Computed values

crystal; case; functional; remark; result
H-transfer step from adsorbed CH2C(CH)OH to the Rh(111) surface, CH2C(CH)OH* → CH2C(CH)O* + H*; -; optB88-vdW//rev-vdW-DF2; not checked against measurements; ΔrE for separately adsorbed species 0.15 eV
amorphous Si3N4, surface groups: 4.3 NH2/nm² + 4.3 NH/nm²; "reaction N-H* + Hf(NO3)4 → N-Hf(NO3)3* + HNO3 at a full inhibitor layer of acetylacetone (enol) (bound by Hacac + NH2* → C5H7O2* + NH3; 3.4 per nm²), less one molecule per cell,, in-plane cell area 1.16 nm²"; r2SCAN+rVV10; "not checked against measurements; its edge-sharing tetrahedra may be unusually reactive; one patch of a glass that a learned potential made; the slab has a lower form"; reaction energy between isolated reactants and isolated products 0.68 eV
clean ruthenium (0001) surface; "reaction [C6H17N2Si]* + TiCl4 → Cl* + [C6H17N2Si]TiCl3* at a full inhibitor layer of bis(dimethylamino)dimethylsilane (bound by SiMe2(NMe2)2 → SiC6H17N2* + ½ H2; 1.9 per nm²), in-plane cell area 1.57 nm²"; rev-vdW-DF2//r2SCAN+rVV10; not checked against measurements; ΔE, separated reactants → adsorbed products -0.58 eV
C2H4(ads) → 2 CH2(ads) on Al3Ti(110) with Al termination; -; optB88-vdW//rev-vdW-DF2; not checked against measurements; ΔrE for separately adsorbed species -0.28 eV
reaction SiO* → O* + Si* on Si-terminated NiSi2(111); -; optB88-vdW//rev-vdW-DF2; not checked against measurements; ΔrE for separately adsorbed species 0.99 eV
clean copper (111) surface; "reaction Ru(EtCp)2 → C14H17Ru* + H* (by C-H scission; Ru(EtCp)2 = bis(ethylcyclopentadienyl)ruthenium) at a full inhibitor layer of methanethiol (bound by MeSH → CH3S* + ½ H2; 6.1 per nm²), less one molecule per cell,, in-plane cell area 1.48 nm²"; r2SCAN+rVV10; "not checked against measurements; the inhibitors move aside, over an unknown barrier"; ΔE, separated reactants → adsorbed products 0.16 eV
reaction Ti(N(CH3)2)(Cp)* → Ti(Cp)* + N(CH3)2* on Si/Ti-terminated C54-TiSi2(131) (axes a < b < c); -; r2SCAN+rVV10//rev-vdW-DF2; this method puts whole depositions too far uphill; ΔrE for separately adsorbed species 0.88 eV
bare Ge(001)-2×1 surface; "reaction P (second layer) + Ge (top layer) → P (top layer) + Ge (second layer) (direct exchange between the top two layers; the two bonded atoms swap places directly, with no adatom or vacancy to help), in-plane supercell area 2.56 nm²"; rev-vdW-DF2//r2SCAN+rVV10; not checked against measurements; "ΔE_rxn -0.10 eV; E_rxn to the product, at the best site located -0.14 eV"
N(CH3)2(a) + H2O(a) → HN(CH3)2(a) + OH(a) on a Mo(110) surface; -; RPBE//rev-vdW-DF2; not checked against measurements; ΔrE for separately adsorbed species -0.69 eV
amorphous HfO2 with 6.7×10¹⁴ OH/cm²; reaction O-H* + Hf(MeCp)2Me2 → O-Hf(MeCp)2Me* + CH4 (Hf(MeCp)2Me2 = dimethylbis(methylcyclopentadienyl)hafnium), in-plane cell area 1.19 nm²; HSE06-D3(BJ)//r2SCAN+rVV10; "not checked against measurements; one patch of a glass that a learned potential made"; "ΔE, separated reactants → adsorbed products -2.82 eV; reaction energy between isolated reactants and isolated products -2.51 eV; reaction energy including product desorption, relative to the separated reactants, with the surface annealed -2.67 eV; gaseous product desorption energy 0.31 eV"
loss of one H atom from adsorbed CH2NH to the surface, forming CH2N* and H*, on Si-terminated CoSi2(111); -; r2SCAN+rVV10//rev-vdW-DF2; not checked against measurements; ΔrE for separately adsorbed species 0.13 eV
the reaction NiCl* + H* → Ni* + HCl* on Ni-terminated δ-Ni2Si(100) (axes b < a < c); -; r2SCAN+rVV10//rev-vdW-DF2; this method puts whole depositions too far uphill; ΔrE for separately adsorbed species 1.38 eV
clean TaC(100); etch step HBr(g) → Br (on 1 Ta) + H (on 1 C) (HBr breaking its H-Br bond), 1.29 nm² slab cell; r2SCAN+rVV10; not checked against measurements; reaction energy with the separated reactants as the zero of energy -1.54 eV
reaction Ti(CH3CH(CH3)O)3(NH)* + H* → Ti(CH3CH(CH3)O)2(NH)* + CH3CH(CH3)OH* on N/Ti-terminated TiN(100); -; optB88-vdW//rev-vdW-DF2; this method puts whole depositions too far uphill; ΔrE for separately adsorbed species 1.36 eV
Si0.5Ge0.5(100)-(2×1), with one Cl on each dimer atom; "etch step (*Si)GeCl3 → *SiCl + GeCl2(g) (GeCl2 leaving; once the site has reacted with 2 HCl), at the Ge that starts bonded to Cl at 2.15, Cl at 2.16, Cl at 2.16 and Si at 2.45 Å, whose 2.16 Å bond breaks, whose 2.45 Å bond breaks, 1.22 nm² cell"; HSE06-D3(BJ)//r2SCAN+rVV10 with a ωB97M-V cluster correction; "not checked against measurements; includes the strain of a crowded layer; may include the relief of strain in an etched pit; one random arrangement of the alloy"; reaction energy (to the adsorbed products, before desorption) -0.31 eV
reaction Co(PF3)* → Co* + PF3* on Co/Si-terminated CoSi(100) precovered with 15.4 Si per nm²; slab cell with a surface area of 1.17 nm²; RPBE//rev-vdW-DF2; "this method puts whole depositions too far uphill; the surface itself rearranges; the layer rearranges into a higher form than its reference, and a lower one may exist"; ΔrE for separately adsorbed species 0.92 eV
amorphous TiO2 with 4.1×10¹⁴ OH/cm²; "reaction O-H* + Hf(NMe2)4 → O-Hf(NMe2)3* + HNMe2 (Hf(NMe2)4 = tetrakis(dimethylamido)hafnium) at a full inhibitor layer of aniline (bound by aniline + OH* → C6H6N* + H2O; 2.7 per nm²), less one molecule per cell,, in-plane cell area 1.46 nm²"; rev-vdW-DF2//r2SCAN+rVV10; "not checked against measurements; one patch of a glass that a learned potential made"; ΔE, separated reactants → adsorbed products -2.81 eV
the reaction SiFCH3* → SiCH3* + F* on Si-terminated hexagonal MoSi2(10-11); -; RPBE//rev-vdW-DF2; not checked against measurements; ΔrE for separately adsorbed species -0.15 eV
surface reaction cyclo[CH2CH2CHCHCH](ads) → CpH(ads) + H(ads) on Al/Ni-terminated NiAl(110); -; RPBE//rev-vdW-DF2; not checked against measurements; ΔrE for separately adsorbed species 0.14 eV
CH2CCHCCH2* → CH2CCHCCH* + H* on Al/Rh-terminated RhAl(110); -; optB88-vdW//rev-vdW-DF2; not checked against measurements; ΔrE for separately adsorbed species 0.36 eV
amorphous Al2O3 surface with 7.2 F atoms per nm²; reaction F* + SiMe3(NMe2) → NMe2* + SiMe3F (SiMe3(NMe2) = (dimethylamino)trimethylsilane), in-plane cell area 1.11 nm²; rev-vdW-DF2//r2SCAN+rVV10; "not checked against measurements; one patch of a glass that a learned potential made; other bonds change too; the slab has a lower form"; "ΔE, separated reactants → adsorbed products -0.30 eV; reaction energy between isolated reactants and isolated products 0.54 eV; gaseous product desorption energy 0.84 eV"
CH3C(O)O* + O* -> CH2C(O)O* + OH* on Co (0001); -; r2SCAN+rVV10//rev-vdW-DF2; not checked against measurements; ΔrE for separately adsorbed species 0.36 eV
decomposition of CH3CH2CHC* to CH3CHCHC* and H* on the Sc/Si-terminated (010) surface of ScSi indexed with c < a < b; -; r2SCAN+rVV10//rev-vdW-DF2; "not checked against measurements; the program warned about an electronic state"; ΔrE for separately adsorbed species -0.02 eV
the reaction CH2CH* → CH2C* + H* on Al-terminated γ-TiAl(110); -; RPBE//rev-vdW-DF2; not checked against measurements; ΔrE for separately adsorbed species -0.35 eV